Calculated properties

## BaGd2CoO5 (#71), substitutional nickel on the cobalt site, 1 of 4 replaced
GGA-PBEsol results
energy of substitution: 0.39 eV

## TiVW (#129), (100) facet, 9.3 Å thick film
HSE results
DOS within ~0.2 eV of E_F: 0.742 states/eV per atom

## ordered In0.5Al0.5Se (#2)
TM results
hole conductivity effective mass (directional harmonic mean): 0.328 m₀

## TiV (#129), (001) facet, 6.4 Å thick film
GGA-PBEsol results
specific surface energy: 1.55 J m⁻²

## ordered KI0.5Cl0.5 (#123)
GGA-PBEsol results
crystallographic density D_x: 2.651 g/cm^3
average nearest-neighbor distance: 3.352 Å
mean nearest-neighbour (NN) distance of chlorine for a coordination number of 6: 3.352 Å
mean nearest-neighbour (NN) distance of iodine for a coordination number of 6: 3.352 Å

## Sn2Si6C5Ge3 (Pm), neutral Ge-on-Sn antisite (next to 3 C and 1 Ge), 32-atom cell
GGA-PBEsol results
DOS within ~0.4 eV of E_F: 0.187 states/eV per atom

## NbVF6 (#225), neutral interstitial fluorine, 32-site supercell
r²SCAN results
remark: not the ground state; doubtful: the run may have ended in a false, metastable or unconverged electronic or spin state
DOS within ~0.4 eV of E_F: 0.480 states/eV per atom
spin polarization around the Fermi energy: -54.80 %

## LaPtAs (P63/mmc)
HSE results
DOS within ~0.4 eV of E_F: 0.233 states/eV per atom

## NiV2S4 (#2), substitutional cadmium on the vanadium site, 1 of 10 replaced
GGA-PBEsol results
energy of substitution: 3.53 eV

## In4GaTe5 (Immm), (010) surface, 9.2 Å film
HSE12s results
remark: doubtful
DOS within ~0.2 eV of E_F: 0.277 states/eV per atom

## HgGa4Sb4Te (#160), substitutional bismuth on the antimony site (site 3 of 4), 1 of 16 replaced
HSE results
calculated largest energy gap near the Fermi level: 0.396 eV
calculated energy of the lowest unoccupied state relative to the highest occupied state: 0.396 eV

## Na3NpO4 (#69)
r²SCAN results
largest single-site spin moment (m_max): 2.280 μ_B

## Ti2V2Mn (I4/mmm), (101) surface, 11.8 Å film
r²SCAN results
specific surface energy: 2.62 J m⁻²

## AlN (Fm-3m), As substituting for Al, 1 in 27
HSE results
calculated largest energy gap near the Fermi level: 4.464 eV
calculated energy of the lowest unoccupied state relative to the highest occupied state: 4.464 eV
experimental value: undoped AlN (2H, P63mc): band gap = 6.2 eV (direct)

## Li2Ga2S2TeSe (#1)
r²SCAN+SOC results
remark: doubtful: it includes the strain energy of another functional's geometry
excess enthalpy over a mechanical mixture of Cc LiGaSTe and Cc LiGaSSe: 5.309 meV atom⁻¹

## Rh3Si (#140), (101) facet, 4.3 Å thick film
rev-vdW-DF2 results
vacuum work function: 5.25 eV

## In2AlPAs2 (#164), (10-10) facet, 10.0 Å thick film
GGA-PBEsol results
calculated electronic band gap: 0.00 eV

## InGaSSe (#8), isolated sheet, layer count 1
r²SCAN+D3(BJ) results
remark: doubtful
conduction band minimum below the vacuum level: 3.54 eV

## tetragonal zircon BiVO4 (I41/amd), (100) surface, 11.0 Å film
HSE results
calculated lowest direct band-gap energy E_dir: 3.855 eV

## FrAgSnCl2F4 (C2)
HISS results
calculated electronic band gap: 5.25 eV

## SrCl4 (P-1), (100) surface, 10.2 Å film
GGA-PBEsol results
specific surface energy: 0.15 J m⁻²

## NbFeIrAl (#216), (110) facet, 8.6 Å thick film
HSE results
remark: doubtful
vacuum work function: 4.72 eV

## KInIBr2 (P1)
HISS+SOC results
calculated electronic band gap: 2.00 eV

## MgMn2F6 (#148), (0001) facet, 10.1 Å thick film
r²SCAN+rVV10 results
ionisation energy: 6.45 eV

## GaAlAsSb (Cm), (010) surface, 8.0 Å film
r²SCAN+D3(BJ) results
calculated electronic band gap: 0.00 eV

## NaBaHgSb (#216), neutral antisite sodium on the barium sublattice, 32-atom cell, chemical potentials of the pure elements
r²SCAN+rVV10 results
remark: doubtful: it includes the strain energy of another functional's geometry
E_form: 2.07 eV

## CsRbSe6 (P1)
r²SCAN results
hole conductivity effective mass (directional harmonic mean): 1.949 m₀
excess enthalpy over a mechanical mixture of P-1 CsSe3 and P-1 RbSe3: 3.142 meV atom⁻¹

## Y2CI2 (#166), neutral yttrium vacancy, 35-site supercell
r²SCAN+D3(BJ) results
remark: doubtful
largest single-site spin moment (m_max): 0.606 μ_B

## Cr2Rh5, (001)-oriented slab, approximately 10 Å in thickness, {11-23}-oriented in the parent hexagonal frame, gold in place of the outermost rhodium
GGA-PBEsol results
remark: doubtful
DOS within ~0.2 eV of E_F: 1.162 states/eV per atom
spin polarization around the Fermi energy: 5.28 %
largest single-site spin moment (m_max): 2.647 μ_B

## Ca3InN3 (#63)
vdW-DF-C09 results
remark: doubtful: it includes the strain energy of another functional's geometry
ΔH_f: -0.99 eV atom⁻¹

## ordered Cd0.5Hg0.5S (#26), substitutional antimony on the sulfur site (site 2 of 2), 1 of 16 replaced
GGA-PBEsol results
energy of substitution: 2.10 eV

## Cs2TiClBr5 (#107)
GGA-PBEsol results
ΔH_f: -1.73 eV atom⁻¹